* bare Ru(0001) surface, reaction [I]* + Ru(EtCp)2 → EtCp* + [I]Ru(EtCp) (Ru(EtCp)2 = bis(ethylcyclopentadienyl)ruthenium) at a full inhibitor layer of iodoethane (bound by EtI → C2H4* + I* + ½ H2; 2.5 per nm²), supercell area of 1.57 nm²: r²SCAN+rVV10 (remark: not checked against measurements) reaction energy from the separated reactants to the separated products 3.25 eV
* free-standing (001) slab of polar orthorhombic (Pca21) HfO$_2$ with 6 cation layers, c is the polar axis, NH on O sites at 1 per 26 Å² on each surface, faces assigned from the as-cleaved polarization: one-shot HSE06 on r²SCAN+rVV10 orbitals and geometries (remark: not checked against measurements; the film left that phase as it relaxed, and what it became depends on the search; rough, as the bare film leaves this phase) surface functionalization energy per O replaced by NH (from the bare film, reactant NH$_3$, byproduct H$_2$O, negative if downhill) 1.051 eV